{"formula": "Sc3AuAl3Sn2", "sg": "No. 189", "xc": "DFT-r2SCAN", "field gradient Vzz (Sc) [×10²¹ V/m²]": -0.12, "field gradient's asymmetry (Sc)": 0.84, "quadrupole coupling size (Sc) [MHz]": 0.654, "highest NQR line (Sc) [MHz]": 0.130, "field gradient Vzz (Al) [×10²¹ V/m²]": -0.84, "field gradient's asymmetry (Al)": 0.76}
{"formula": "YbHgF4", "sg": "No. 123", "xc": "DFT-r2SCAN", "field gradient Vzz (F) [×10²¹ V/m²]": -0.86, "field gradient's asymmetry (F)": 0.02}
{"formula": "orthorhombic osmium diboride", "xc": "DFT-r2SCAN", "field gradient Vzz (B) [×10²¹ V/m²]": -0.64, "field gradient's asymmetry (B)": 0.81, "quadrupole coupling size (B) [MHz]": 0.624, "highest NQR line (B) [MHz]": 0.344}
{"formula": "SrMgRh", "sg": "No. 129", "xc": "DFT-r2SCAN", "field gradient Vzz (Sr) [×10²¹ V/m²]": 0.77, "field gradient's asymmetry (Sr)": 0.00, "quadrupole coupling size (Sr) [MHz]": 5.64, "highest NQR line (Sr) [MHz]": 0.941, "field gradient Vzz (Mg) [×10²¹ V/m²]": -0.11, "field gradient's asymmetry (Mg)": 0.00}
{"formula": "Nb2AuZn", "sg": "No. 11", "xc": "DFT-r2SCAN", "field gradient Vzz (Zn) [×10²¹ V/m²]": -1.01, "field gradient's asymmetry (Zn)": 0.94, "quadrupole coupling size (Zn) [MHz]": 2.97, "highest NQR line (Zn) [MHz]": 0.792}
{"formula": "K2MgHf2Se6", "sg": "No. 12", "xc": "r²SCAN+rVV10", "field gradient Vzz (K) [×10²¹ V/m²]": -1.84, "field gradient's asymmetry (K)": 0.08, "quadrupole coupling size (K) [MHz]": 2.68, "highest NQR line (K) [MHz]": 1.34, "field gradient Vzz (Mg) [×10²¹ V/m²]": -0.137, "field gradient's asymmetry (Mg)": 0.32}
{"formula": "Mn2Nb3VO12", "sg": "No. 7", "xc": "r²SCAN+U", "field gradient Vzz (V) [×10²¹ V/m²]": 4.33, "field gradient's asymmetry (V)": 0.38, "quadrupole coupling size (V) [MHz]": 5.44, "highest NQR line (V) [MHz]": 1.15}
{"formula": "Na2AgPbF6", "sg": "No. 146", "xc": "DFT-r2SCAN", "field gradient Vzz (Ag) [×10²¹ V/m²]": -0.13, "field gradient's asymmetry (Ag)": 0.00, "field gradient Vzz (Pb) [×10²¹ V/m²]": 2.71, "field gradient's asymmetry (Pb)": 0.00}